At the PET-OMat-S (machine-learned potential) level, Pd8AuZn2 in No. 12 shows an enthalpy of formation of -0.27 eV atom⁻¹.

According to DFT-r2SCAN, the neutral point defect V(Ge) (site 2 of 5) in Ge5Si2C in No. 8 (32-atom cell) has an average DOS within approximately ±0.4 eV of the Fermi level of 0.161 states/eV per atom.

According to DFT-PBEsol, the (110) surface of VRhSb in No. 216 (8.5 Å film) has an average DOS within approximately ±0.2 eV of the Fermi level of 0.643 states/eV per atom, a spin polarization near the Fermi level of 84.75 % and a largest on-site spin moment of 1.732 Bohr magnetons.

According to DFT-PBEsol, the point defect Lu(Y) in ThSi2-type YSi2 in No. 141 (1 in 10) has a substitution energy of 0.41 eV.

At the PET-OMat-S (machine-learned potential) level, a neutral Pt-on-Nb antisite (site 2 of 5) in Nb14VPt in P4/mmm (32-atom cell, from the pure elements) shows an E_f of -1.41 eV.

At the B3LYP level, SrYCuSTe2 in No. 63 shows a lowest photon energy hν with α ≥ 10 μm⁻¹ of 3.366 eV, a 589 nm reflectivity of 24.03 %, a real part of the complex refractive index at 589 nm of 2.923, an imaginary part of the refractive index at 589 nm of 0.002, a real part of the complex refractive index at 193 nm of 2.353 and an imaginary part of the refractive index at 193 nm of 1.917.

At the DFT-r2SCAN level, the point defect W(Ti) in baddeleyite-type TiO2 (1 in 8) shows a cell parameter a of 4.830 Å, a b-axis lattice constant of 4.888 Å, a c-axis length of 5.046 Å, a doped-site bond distance d_avg, averaged over the 7 nearest neighbours of 2.027 Å and a relative change in mean atomic volume of 0.910 %.

According to HISS, the (010) surface of ordered Cd0.5Zn0.5S in No. 26 (6.9 Å film) has a theoretical VBM–CBM gap of 3.49 eV.

At the DFT-r2SCAN level, the neutral point defect V(Ni) in NiCuSn2 in No. 51 (32-atom cell) shows an average outward relaxation of the first-neighbor shell around the defect of -0.086 Å and a largest host-atom relaxation distance of 0.318 Å.

According to r2SCAN+D3(BJ)-ATM, the point defect Bi(Sr) in alpha-SrTa2O6 (1 in 4) has a theoretical largest energy gap near the Fermi level of 3.623 eV and a theoretical occupied-unoccupied gap of 0.000 eV. Experiment gives undoped SrTa2O6 (orthorhombic, Pnma) a band gap of 4.4 eV.

According to DFT-HSE06, InAl8 in No. 139 (remark: doubtful: it includes the strain energy of another functional's geometry) has an enthalpy of formation of 0.08 eV atom⁻¹.

According to DFT-PBEsol, the (11-20) surface of ZrNiAuAl in P-3m1 (10.6 Å film) has a surface formation energy of 1.87 J m⁻².

At the r2SCAN+rVV10 level, the (11-20) surface of MgNi2In4 in No. 166 (10.7 Å film) shows a surface formation energy of 1.11 J m⁻².

At the DFT-HSE06 level, the (010) surface of InAlS2 in Ima2 (9.0 Å film) shows a surface formation energy of 0.22 J m⁻².

At the HSEsol level, fergusonite GdNbO4 shows a largest on-site spin moment of 6.939 Bohr magnetons.

At the AM05 level, the point defect Ca(Mg) (site 2 of 2) in ordered MgSn0.5Si0.5As2 in No. 82 (1 in 10) (remark: doubtful: it includes the strain energy of another functional's geometry) shows a substitution energy of -0.65 eV.

At the HSE06+D3(BJ) level, Bi4CN35 in No. 1 (remark: doubtful) shows a theoretical largest energy gap near the Fermi level of 1.667 eV.

According to AM05, a neutral B vacancy in Mg2Pt6B in Fm-3m (36-atom cell, from the pure elements) (remark: doubtful: it includes the strain energy of another functional's geometry) has an E_f of 2.08 eV.

According to PBEsol+DMFT, the (001) surface of V4CuTe8 in No. 216 (5.4 Å film) has a theoretical VBM–CBM gap of 0.00 eV.

According to DFT-r2SCAN, CrP4 in No. 15 has an enthalpy of formation of -0.29 eV atom⁻¹.

According to DFT-PBEsol, the neutral point defect V(Zr) (site 3 of 3) in Zr2S3 in No. 163 (40-atom cell, Zr-rich) has an E_f of 3.61 eV.

At the PET-OMat-S (machine-learned potential) level, IrCoGe2 in No. 225 shows a G_VRH of 19.75 GPa, a polycrystalline Young's modulus (Hill) of 56.90 GPa, an elastic stiffness coefficient c11 of 192.1 GPa, an elastic stiffness coefficient c12 of 142.7 GPa, an elastic stiffness coefficient c44 of 17.00 GPa and a Poisson's ratio νH in the Hill approximation of 0.440.

At the DFT (LDA) level, the neutral point defect Se(Ge) (next to 4 S, 1 Se and 1 Te) in Ge6S3Se2Te in No. 8 (36-atom cell, from the pure elements) (remark: doubtful: it includes the strain energy of another functional's geometry) shows an E_f of 1.37 eV.

At the r2SCAN+D3(BJ) level, Zr substituting for Hf (site 2 of 4) in Hf4S3Se4Te in P3m1 (1 in 12) shows a substitution energy of -0.04 eV.

At the DFT-r2SCAN level, As substituting for O in cubic antiperovskite Ca3GeO in Pm-3m (1 in 7) shows a substitution energy of 7.00 eV.

According to DFT-r2SCAN, the (110) surface of HoNiBi in No. 216 (4.5 Å film) has an electron affinity (EA) of 3.33 eV.

At the DFT-r2SCAN level, the point defect Mo(Ti) in G-phase Ti6Co7Al16 (1 in 6) shows an average DOS within approximately ±0.4 eV of the Fermi level of 0.589 states/eV per atom.

At the HISS level, Ba3MgGe2 in No. 72 shows a theoretical Eg^dir of 0.570 eV and a hole conductivity effective mass (directional harmonic mean) of 0.485 m_e.

At the DFT-PBEsol level, Ba4Mg5La in No. 123 shows an average volume per atom of 37.1 Å³ per atom.

According to DFT-r2SCAN, the (110) surface of CoPt3 in No. 47 (4.4 Å film) has a net spin moment of 0.77 μB per atom.

At the DFT-r2SCAN level, the point defect Au(Cu) in AgCu2PS4 in No. 31 (1 in 8) shows a cell parameter a of 7.670 Å, a b-axis lattice constant of 6.328 Å, a c-axis length of 6.217 Å, a doped-site bond distance d_avg, averaged over the 4 nearest neighbours of 2.631 Å and a relative change in mean atomic volume of 2.109 %.

At the DFT-r2SCAN level, the (10-10) surface of Mn2Fe3Al4 in No. 164 (7.1 Å film) shows an average DOS within approximately ±0.2 eV of the Fermi level of 0.568 states/eV per atom, a spin polarization near the Fermi level of -32.67 % and a largest on-site spin moment of 3.812 Bohr magnetons.